Computed values

orthorhombic Pt₂PdSi in Cmcm by r2SCAN → volume-normalised absorption cross-section of a small spherical particle in water over 400–700 nm 18 μm²/μm³, volume-normalised absorption cross-section of a small spherical particle in water over 700–1350 nm 5.5 μm²/μm³
orthorhombic ZrSeCl in Pmmn by r2SCAN+rVV10 → volume-normalised absorption cross-section of a small spherical particle in water over 400–700 nm 17 μm²/μm³, volume-normalised absorption cross-section of a small spherical particle in water over 700–1350 nm 11 μm²/μm³